We ran DFT-PBEsol on Ni3Ga (I4/mmm) (+0.75% uniaxial strain along [110]) and found that its average volume per atom is 11.0 Å³ per atom.